Simulation summary

1. bare amorphous HfO2, reaction [C2H6N]* + Ru(tmm)(CO)3 → [C2H6N]Ru(tmm)(CO)2* + CO (Ru(tmm)(CO)3 = tricarbonyl(trimethylenemethane)ruthenium) at a full inhibitor layer of (dimethylamino)trimethylsilane (bound by SiMe3(NMe2) → SiC3H9* + C2H6N*; 0.8 per nm²), 1.19 nm² cell: rev-vdW-DF2//r²SCAN+rVV10 (remark: not checked against measurements; an unconfirmed saddle; one patch of a glass that a learned potential made) apparent barrier (transition state vs. separated reactants) 1.48 eV, energy barrier with respect to the adsorbed state 2.33 eV